Computed values

Crystal & System & Theory & Remark & E$_{vac}$ − E$_{VBM}$ [eV] \\
\hline
ordered InSe$_{0.5}$S$_{0.5}$ & two-dimensional structure, two monolayers stacked with a 180° twist, selenium above indium & r2SCAN+D4 & doubtful & 6.29 \\
Al2TeSe & sheet, two layers, turned 180°, Se over Te & PBE+D3(BJ) & doubtful & 5.00 \\
BSb & two-dimensional structure & HSE06 & - & 4.74 \\
PtS$_2$ & two-dimensional structure, bilayer, one layer rotated by 180°, S over deeper-lying S & r2SCAN+D3(BJ)+SOC & doubtful & 6.04 \\
MoSeTe & two-dimensional structure, parallel-stacked bilayer with Se in the hollow position & LDA & doubtful & 4.33 \\
InGaS2 & sheet & LDA & doubtful & 6.40 \\
ordered In$_{0.5}$Ga$_{0.5}$Te & two-dimensional structure, parallel-stacked bilayer with Te in the hollow position & HSEsol & doubtful & 5.48 \\
PbSe & two-dimensional structure, bilayer, 180° twist, Pb on top of Pb & LDA & doubtful & 6.14 \\
Sb2SeTe2 & sheet, two layers, parallel, Te over Te & HSE06@PBE & doubtful & 5.33 \\
BiSbSTe$_2$ & two-dimensional structure, two monolayers stacked with a 180° twist, tellurium above sulfur & PBE+D3 & doubtful & 4.90 \\
GaSe & two-dimensional structure, parallel-stacked bilayer, Se on top of Ga & LDA & - & 5.64 \\
PbBi$_2$Te$_4$ & two-dimensional structure & rev-vdW-DF2 & - & 5.57 \\